hafnium titanium silicide HfTiSi4 (C2/m)
functional: LDA
density of states N(E) averaged over approximately E_F ± 0.4 eV: 0.269 states/eV per atom